Task: estimate the r²SCAN+rVV10 result for the (001) surface plane of KSc₃O₅ (space group C2/m).
Answer: specific surface energy 1.08 J m-2

Q: What does HSE06 give for Mg₁₁ZnSe₁₂ (space group P3m1)?
A: The calculated band gap including spin-orbit coupling is 2.54 eV.